Calculated properties

formula, symmetry, case, theory, remark, result
half-Heusler HfPtGe, "F-43m, #216", +2.4% uniaxial strain along [001], DFT (PBEsol), -, strain energy 4.114 meV atom⁻¹; tension-positive uniaxial stress 2.947 GPa
In1 Lu1 Ni4, "F-43m, #216", -, DFT (PBEsol), without LO-TO splitting, highest Γ-point phonon frequency 322 cm^-1
La2Co4ZnGe3, P-4m2, -, DFT (PBEsol), -, formation energy -0.49 eV per atom
Hf3ZrN, Pm-3m, -, hybrid DFT (HSE06), doubtful: it includes the strain energy of another functional's geometry, formation energy -0.75 eV per atom
AgHfPO5, C2/c, -, hybrid DFT (HSE06), -, computed electronic band gap 4.62 eV
Ca3BeN2O, P4/mmm, -, DFT (PBEsol), -, lowest zone-centre optic mode frequency (negative when imaginary) 125.6 cm^-1
Se2 Zr3, "I4/mmm, #139", -, DFT (PBEsol), -, D(E) averaged from about 0.4 eV below to about 0.4 eV above E_F 0.587 states/eV per atom
Ba2 O5 Rb1 Ta1, "Immm, #71", -, hybrid DFT (HSE06), without LO-TO splitting, highest Γ-point phonon frequency 693 cm^-1